DFT results

compound; space group; functional; shear modulus [GPa]; Young's modulus [GPa]
Fe₃Li₂Na₃O₁₅Zr₄; P6̄2m, hexagonal; r²SCAN; 37; 98